Within r2SCAN+rVV10, a loss peak (mostly the O-H stretch of hydrogen-bonded OH bonded to Si) in the infrared difference spectrum (after less before, reacting groups only, field normal to the surface, 20 cm-1 line width) of the step O-H* + O-MoO2Cl* → (O)2MoO2* + HCl (earlier: MoO2Cl2 binds at O-H and loses Cl as HCl) on Si(100)-(2×1) with 0.5 ML OH and 0.5 ML H (one of each on every dimer, OH all on one side of the row) (cell covering 1.2 square nanometres) (remark: not checked against measurements; the product may have lower forms) is found to have an infrared intensity lost (per cell, as that of one line of the same height) of 75 km/mol.
Within r2SCAN meta-GGA, interstitial Al in zinc-blende InAs [F-43m] (charge +3) (remark: the host's gap nearly or wholly closes in this functional) is found to have an on-site force constant of Al (in any direction) of 6.3 eV/Å².
The iridium interstitial in Ti2CN [I41/amd, tetragonal] (ordered alloy) was studied in optB86b-vdW on r2SCAN geometries (remark: not checked against measurements), where its solution energy (against bulk Ir) equals 9.59 eV.
Within r2SCAN ΔSCF on r2SCAN+rVV10 geometries, a C atom (in C2H6N; bonded to 3 H and N; one of 2 alike) of reacted Zr(NMe2)4 (split into C6H18FN3Zr (with F from the slab, on O and Si) and C2H6N (on Si)) on F-covered α-cristobalite SiO2(101) (F coverage = 4.9 nm⁻²) (adsorbed at a surface density of 0.61 × 10¹⁴ per cm²) (remark: not checked against measurements; other products may be lower) is found to have a core-level C 1s binding-energy shift (relative to C bonded to 3 H and N in gaseous Zr(NMe2)4, a mean over 8 such atoms) of 0.91 eV, an initial-state part of the C 1s shift (relative to C bonded to 3 H and N in gaseous Zr(NMe2)4, a mean over 8 such atoms) of 1.52 eV and a final-state (screening) part of the C 1s shift (relative to C bonded to 3 H and N in gaseous Zr(NMe2)4, a mean over 8 such atoms) of -0.61 eV.
interstitial O near the interface of HfO2/SiO2 on Si0.75Ge0.25(001) strained to Si (0.9 Å into the amorphous SiO2 from interface 1, the upper (001) face of Si0.75Ge0.25 against SiO2, bonded to 2 Si at charge 0, bonded to 2 Si at charge -2) was studied in HISS (remark: one site in one model; shallow levels aren't counted; the defect moves or rebonds away from this site; its depth differs with its charge), where its stable charge across the gap of Si0.75Ge0.25 equals -2 e.
S diffusion along the Σ5 (001) twist grain boundary in fcc Ir was studied in DFT (PBEsol) (remark: the same calculation in r2SCAN missed its lab check), where its segregation energy from its most stable site in bulk Ir (negative if bound) equals -1.63 eV.
Within PBE0-D3(BJ)/SMD//B3LYP-D4, the aqueous cleavage of the Si-C bond of Si(OH)2F-CH3 (a cluster model of a low-k organosilicate) by OH⁻ with N(CH3)4⁺ (3 further explicit waters, etchant at 1 mol/L, its parts already together, associative path) (remark: this method missed its lab check; B3LYP-D4 and ωB97M-V disagree, so the saddle may be misplaced) is found to have a Gibbs energy barrier at 25 °C (largest rise from the reactants or any minimum reached first) of 131.5 kJ/mol and a log10 of the Eyring rate per bond in s⁻¹ (25 °C, 1 mol/L of preassociated etchant) of -10.2.
Within HSE06 hybrid DFT, Be on Ga's site next to a vacancy of Ga in wurtzite GaN [P63mc] (charge -2, spin 1, about C1 symmetry, nucleus: Ga with 4 N at 1.92 to 1.99 Å, 3.74 Å from the atom with the most spin) (remark: the isotropic part lacks core polarization) is found to have an isotropic ⁶⁹Ga hyperfine coupling a of -48.7 MHz and an axial ⁶⁹Ga hyperfine coupling b (A∥ = a + 2b) of 0.41 MHz.